Simulation summary

the reaction Rh(CH2CHCH2)(CO)2(g) + 3/2 N2H4(g) → Rh(s) + 3 HCN(g) + 2 CO(g) + 4 H2(g) was studied in optB88-vdW//rev-vdW-DF2 (remark: this method missed its lab check, putting depositions too far uphill), where its electronic reaction energy ΔEr equals 4.29 eV, its Gibbs reaction energy at 200 °C, all gases at 1 bar each equals -1.00 eV, its Gibbs reaction energy at 300 °C, all gases at 1 bar each equals -1.87 eV and its Gibbs reaction energy at 400 °C, all gases at 1 bar each equals -2.74 eV.
Within rev-vdW-DF2, conversion of one MoCl4(g) with 2 HCHO(g) to Mo(s), releasing 2 CO(g) and 4 HCl(g) (remark: this method missed its lab check, putting depositions too far uphill) is found to have an electronic reaction energy ΔEr of 1.30 eV, a Gibbs reaction energy at 200 °C, all gases at 1 bar each of -0.81 eV, a Gibbs reaction energy at 300 °C, all gases at 1 bar each of -1.18 eV and a Gibbs reaction energy at 400 °C, all gases at 1 bar each of -1.55 eV.
Within r²SCAN+rVV10//rev-vdW-DF2, MoSi2(s) formation via MoBr4(g) + 4 SiH3N(CH3)2(g) → MoSi2(s) + 4 HN(CH3)2(g) + 2 SiBr2(g) + 4 H2(g) (remark: this method missed its lab check, putting depositions too far uphill) is found to have an electronic reaction energy ΔEr of 0.53 eV, a Gibbs reaction energy at 200 °C, all gases at 1 bar each of -2.23 eV, a Gibbs reaction energy at 300 °C, all gases at 1 bar each of -2.80 eV and a Gibbs reaction energy at 400 °C, all gases at 1 bar each of -3.38 eV.
the reaction Ru(C6H6)(chd)(g) + 3 CH3OH(g) → Ru(s) + 2 cyclo[CH2CH2CH2CH2CHCH](g) + 3 HCHO(g) (chd: 1,3-cyclohexadiene) was studied in optB88-vdW//rev-vdW-DF2 (remark: this method missed its lab check, putting depositions too far uphill), where its electronic reaction energy ΔEr equals 0.03 eV, its Gibbs reaction energy at 200 °C, all gases at 1 bar each equals -0.81 eV, its Gibbs reaction energy at 300 °C, all gases at 1 bar each equals -0.94 eV and its Gibbs reaction energy at 400 °C, all gases at 1 bar each equals -1.07 eV.